A Mn dopant on an In site in InAs was studied in r2SCAN+rVV10, where its closest manganese–arsenic distance, charge state 0 equals 2.49 angstrom, its off-center distance of the Mn dopant, charge state 0 equals 0.07 angstrom, its closest manganese–arsenic distance, charge state -1 equals 2.51 angstrom and its off-center distance of the Mn dopant, charge state -1 equals 0.08 angstrom. Within DD-RSH-CAM, a Mn dopant on an Al site in AlAs (remark: this charge state isn't settled) is found to have a closest manganese–arsenic distance, charge state +1 of 2.54 angstrom, an off-center distance of the Mn dopant, charge state +1 of 0.00 angstrom, a closest manganese–arsenic distance, charge state 0 of 2.54 angstrom, an off-center distance of the Mn dopant, charge state 0 of 0.02 angstrom, a closest manganese–arsenic distance, charge state -1 of 2.54 angstrom and an off-center distance of the Mn dopant, charge state -1 of 0.02 angstrom.